First-principles data

rSCAN predicts that NbS2 (space group P-6m2) has a DOS near EF (about ±0.2 eV) of 0.874 states/eV per atom and a Fermi-surface average of vF of 2.354 10⁵ m/s.
DFT-PBEsol predicts that ZrSr2O2Se2 (space group I4/mmm) (remark: without LO-TO splitting) has a highest Γ-point phonon frequency of 426 cm⁻¹.